Simulation summary

We ran DFT-r2SCAN on the (10-10) surface of SrLaIn in P63/mmc (9.7 Å film) and found that its mean distance to the nearest neighbour is 3.304 Å, its distance between the film's outermost nuclei is 8.208 Å and its shortest distance between two atoms is 3.130 Å.
We ran DD-RSH-CAM on Ba3W2O9 in R-3c and found that its calculated widest gap near the Fermi level is 6.525 eV and its calculated gap between filled and empty levels is 6.525 eV.
When the (11-20) surface of Sn3Ge4C in P3m1 (10.1 Å film) is calculated with HISS, the density of states within about 0.2 eV of the Fermi level is 0.214 states/eV per atom.
When mitrofanovite Pt₃Te₄ is calculated with BEEF-vdW, the density of states within about 0.4 eV of the Fermi level is 0.338 states/eV per atom.
We ran DFT-r2SCAN on neutral Vac_La (next to 1 Al and 6 Sn) in orthorhombic Sn₃AlLa₄ in Pmm2 (32-atom cell, μi = μi(pure element)) and found that its defect formation energy is 2.8 eV.
We ran DFT-HSE06 on a (010)-oriented surface of monoclinic ordered NaCl₀.₈Br₀.₂ in C2/m (4.0 Å thick film) and found that its electron affinity is 1.8 eV.
We ran DFT-PBEsol on Fe5Ge in P-3m1 and found that its elastic constant C13 is 108.2 GPa, its elastic constant C33 is 384.3 GPa, its elastic constant C44 is 66.23 GPa, its largest spin moment on one atom is 2.413 μB, its Poisson's ratio (Hill average) is 0.332 and its longitudinal speed of sound in a polycrystal is 5.920 km/s.
We ran DFT-HSE06 on Cr_Pt in fluorite-type Sn₂Pt (sublattice concentration 1/8) (remark: doubtful) and found that its spin polarisation near the Fermi level is 0.21 %.
When a neutral Mg vacancy in MgCdSTe in I212121 (32-atom cell, from the pure elements) is calculated with MACE-MPA-0 (machine-learned potential), the defect formation energy is 3.1 eV.
We ran rev-vdW-DF2 on a (100)-oriented surface of tetragonal CuZrSi₂ in P4/nmm (7.4 Å thick film) (remark: doubtful) and found that its density of states within about 0.2 eV of the Fermi level is 0.547 states/eV per atom.
When monoclinic Al₆P₅Sb in C2 is calculated with DFT-HSE06, the shortest distance between two atoms is 2.368 Å.
We ran DFT-r2SCAN on tetragonal AlZnCu₂Te₄ in I4̄2m and found that its lattice constant a is 5.965 Å and its lattice constant c is 12.17 Å.
When a (100)-oriented surface of monoclinic Sn₃HgSbAs in P2₁/m (8.7 Å thick film) is calculated with DFT-r2SCAN, the calculated band gap is 0.0 eV.
We ran DFT-r2SCAN on Cu_Ta in M-yttrium tantalate (Cu doping level: 25%) (remark: doubtful: the cells may differ in a second way, such as a distortion that only some of them made, so their differences needn't come from the stated change) and found that its mean distance from the doped site to its 4 nearest neighbours is 1.864 Å.
We ran DFT-HSE06 on orthorhombic CoNbSi in Pnma and found that its energy of formation is -0.6 eV per atom.
We ran OFR2 on triclinic Nb₆Pd₃S₁₆Br₂ in P1 (dopants far apart) and found that its density of states within about 0.4 eV of the Fermi level is 0.226 states/eV per atom.